Q: What does r²SCAN give for Al2SiO5(001) (I41/amd, No. 141)?
A: The E_surf is 1.52 J/m².

Q: What does r²SCAN give for CsVTeO6(011) (Imma, No. 74)?
A: The E_surf is 1.01 J/m².

Task: estimate the GGA-PBEsol result for NiZnSb(331) (F-43m, No. 216) (NSP calculation).
Answer: E_surf 1.10 J/m²

Task: estimate the r²SCAN result for La2Ni4CuSb3(113) (P-4m2, No. 115) (NSP calculation).
Answer: E_surf 1.15 J/m²

Q: What does r2SCAN+rVV10 give for defect chalcopyrite zinc gallium telluride(100) (I-4, No. 82)?
A: The E_surf is 0.55 J/m².

Task: estimate the r2SCAN+rVV10 result for LiSn2Te3(10-11) (P-3m1, No. 164).
Answer: E_surf 0.42 J/m²

Task: estimate the r²SCAN result for Fe3Al13(01-12) (R3c, No. 161) (NSP calculation).
Answer: E_surf 1.39 J/m²

Q: What does r²SCAN give for antifluorite dimagnesium carbide(111)?
A: The E_surf is 0.97 J/m².

Task: estimate the r²SCAN result for TiVW2(010) (Immm, No. 71).
Answer: E_surf 2.86 J/m²

Task: estimate the GGA-PBEsol result for SrAg4Cd(20-21) (P-6m2, No. 187).
Answer: E_surf 0.87 J/m²

Q: What does r²SCAN give for K4GaAl2Si3O12Br(111) (Cc, No. 9)?
A: The E_surf is 0.91 J/m².

Task: estimate the r2SCAN+rVV10 result for Cu2In2TeS3(30-1) (C2, No. 5).
Answer: E_surf 0.60 J/m²

Q: What does r2SCAN+rVV10 give for Ag2S3(111) (Fdd2, No. 43)?
A: The E_surf is 0.35 J/m².

Task: estimate the GGA-PBEsol result for LaIrIn2(112) (Cmcm, No. 63).
Answer: E_surf 0.98 J/m²

Q: What does r²SCAN give for the (110) surface of BaSrHfZrO6 (F-43m)?
A: The E_surf is 1.35 J/m².

Task: estimate the r²SCAN result for Ni2FeSbO6(0001) (R3, No. 146).
Answer: E_surf 1.16 J/m²

Q: What does r²SCAN give for the (110) surface of Hf2Pd (I4/mcm)?
A: The E_surf is 2.02 J/m².

Task: estimate the r²SCAN result for the (100) surface of Nb3Te (Pm-3n).
Answer: E_surf 1.90 J/m²

Q: What does r2SCAN+U give for the (011) surface of SrCuO2(O2) (P-1)?
A: The E_surf is 0.38 J/m².

Q: What does r2SCAN+U give for NaCa3MgFeSi4O14(111) (P1, No. 1)?
A: The E_surf is 1.07 J/m².

Task: estimate the r²SCAN result for BaSrZrSnO6(211) (F-43m, No. 216).
Answer: E_surf 1.50 J/m²

Task: estimate the r²SCAN result for MgTi2O4(01-12) (R3m, No. 160).
Answer: E_surf 1.37 J/m²

Q: What does r²SCAN give for Sc2AlN(010) (C2/c, No. 15) (remark: perhaps lowered by a distortion)?
A: The E_surf is 1.32 J/m².

Q: What does r2SCAN+rVV10 give for Cu2GaBS4(102) (I-4, No. 82)?
A: The E_surf is 0.71 J/m².

Task: estimate the r2SCAN+rVV10 result for Pd3Ge(101) (I4/mcm, No. 140).
Answer: E_surf 1.67 J/m²

Q: What does r2SCAN+rVV10 give for the (110) surface of Pb2B2O5 (P21/c) (remark: perhaps lowered by a distortion)?
A: The E_surf is 0.58 J/m².

Task: estimate the r2SCAN+U result for trirutile nickel antimonate(110).
Answer: E_surf 1.39 J/m²

Q: What does r²SCAN give for the (331) surface of HfMo2 (Fd-3m)?
A: The E_surf is 3.01 J/m².

Task: estimate the r²SCAN result for ErCuSe2(11-20) (P3m1, No. 156).
Answer: E_surf 0.68 J/m²

Task: estimate the r²SCAN result for TiFe7(100) (Im-3m, No. 229).
Answer: E_surf 2.38 J/m²

Task: estimate the r²SCAN result for InSnO2(01-15) (R-3m, No. 166).
Answer: E_surf 0.49 J/m²

Q: What does r2SCAN+rVV10 give for the (123) surface of AgCuCdSnSe4 (I-4)?
A: The E_surf is 0.55 J/m².